{"formula": "RuNiSi₄", "sg": "P4/mmm", "xc": "PBEsol", "remark": "without LO-TO splitting", "top zone-centre optical mode [cm-1]": 394}
{"formula": "CdGeN₂ (cadmium germanium nitride)", "sg": "P3m1", "xc": "PET-OMAD-S (machine-learned potential)", "remark": "without LO-TO splitting", "top zone-centre optical mode [cm-1]": 838}
{"formula": "HfTa₂C₃", "sg": "P3̄m1", "xc": "MACE-MPA-0 (machine-learned potential)", "remark": "without LO-TO splitting", "top zone-centre optical mode [cm-1]": 636}
{"formula": "CoCuAl₂", "sg": "Pmc2₁", "xc": "SevenNet-0 (machine-learned potential)", "remark": "without LO-TO splitting", "top zone-centre optical mode [cm-1]": 404}
{"formula": "PtInSn", "sg": "Pmmn", "xc": "PBEsol", "remark": "without LO-TO splitting", "top zone-centre optical mode [cm-1]": 171}
{"formula": "ordered AlP₀.₂As₀.₈", "sg": "R3m", "xc": "PET-OMat-S (machine-learned potential)", "remark": "without LO-TO splitting", "top zone-centre optical mode [cm-1]": 430}
{"formula": "Sr₂HfRuO₆", "sg": "I4/m", "xc": "MACE-MPA-0 (machine-learned potential)", "remark": "without LO-TO splitting", "top zone-centre optical mode [cm-1]": 730}
{"formula": "HfZrTiS₆", "sg": "R3", "xc": "PET-MAD-S 1.6+D3(BJ) (machine-learned potential)", "remark": "without LO-TO splitting", "top zone-centre optical mode [cm-1]": 344}
{"formula": "ordered Cd₀.₈Zn₀.₂Te", "sg": "R3m", "xc": "PET-OMAD-S (machine-learned potential)", "remark": "without LO-TO splitting", "top zone-centre optical mode [cm-1]": 184}
{"formula": "TaWS₄", "sg": "Pmma", "xc": "PBE+D3(BJ)", "remark": "without LO-TO splitting", "top zone-centre optical mode [cm-1]": 401}
{"formula": "Fe₂CoPd", "sg": "P4/mmm", "xc": "SevenNet-l3i5 (machine-learned potential)", "remark": "doubtful: it relaxed to a cell whose proportions differ from the given one's by over 8%; without LO-TO splitting", "top zone-centre optical mode [cm-1]": 217}
{"formula": "Cd3Br4Cl2", "sg": "P-1", "xc": "PET-OMat-S+D3(BJ) (machine-learned potential)", "remark": "without LO-TO splitting", "top zone-centre optical mode [cm-1]": 203}